Compound, Symmetry, Case, Method, Remark, a_iso(²⁷Al) [MHz], Axial part b of the aluminum-27 hyperfine interaction (A∥ = A_iso + 2b) [MHz]
wurtzite AlN, "P6₃mc, #186", "Hf replacing Al neighboring the N self-interstitial (Hf_Al–Nᵢ), charge +1, spin 1/2, about C1 symmetry, nucleus: Al with 4 N at 1.80 to 1.86 Å, 1.8 Å from the atom with the most spin", DD-PBE0 on HSE06 geometries, the isotropic part lacks core polarization, -6.67, 2.03